HfTiS2Se2 (P-3m1), Sn substituting for Hf, 1 in 4 / PBE+D3(BJ) / lattice constant a 3.561 Å / c 11.64 Å / average distance from the impurity site to the 6 nearest atoms 2.692 Å / relative change in volume per atom 1.865 %
zinc-blende AlP (F-43m), Si substituting for Al, 1 in 16 / DFT (LDA) (remark: doubtful: it includes the strain energy of another functional's geometry) / substitution energy E$_{sub}$ 1.68 eV
tetragonal Cs$_{2}$CdF$_{4}$ (I4/mmm), (001) facet, thickness t = 7.4 Å / DFT-HSE06 / calculated band gap E$_{g}$ 5.74 eV
monoclinic Co$_{3}$NiCu$_{2}$ (C2/m), (100) facet, thickness t = 4.1 Å / DFT-PBE / magnetization M 1.04 μB/atom
LuNbO4 (P21), (001) surface, 16.0 Å film / DFT-PBEsol / conduction band minimum below the vacuum level 0.99 eV
rhombohedral Ti$_{2}$CN (R-3m) / LAK / D(E) averaged from about 0.4 eV below to about 0.4 eV above E$_{F}$ 0.289 states/eV per atom
rhombohedral NiSnSb$_{2}$ (R3m), In$_\text{Ni}$, 1 in every 7 substituted / DFT (LDA) / average distance from the impurity site to the 4 nearest atoms 2.988 Å / relative change in volume per atom -0.325 %
monoclinic SiGe (Pm), neutral Si$_\text{Ge}$ (site 3 of 4), 32-atom cell, Ge-rich growth conditions / DFT-r2SCAN (remark: doubtful: it includes the strain energy of another functional's geometry) / defect formation enthalpy ΔH$_{f}$ -0.05 eV
orthorhombic BaSrHfZrO$_{6}$ (Pmmm) / PET-MAD-S 1.6 (machine-learned potential) / volume per atom 14.4 Å³ per atom
CoFe (P-6m2), (11-20) surface, 7.4 Å film / DFT-PBEsol (remark: doubtful) / D(E) averaged from about 0.2 eV below to about 0.2 eV above E$_{F}$ 2.571 states/eV per atom
trigonal MoSTe (P3m1), atomically thin sheet, layer count 4 / PBE+D3(BJ) / average nearest-neighbor distance 2.514 Å / thickness d from the bottommost to the topmost atom 22.73 Å / mean interlayer distance 6.445 Å
Cd2Zn2S3Te (Pmm2) / DFT-PBE / lattice constant a 4.119 Å / lattice parameter b 4.166 Å / c 11.76 Å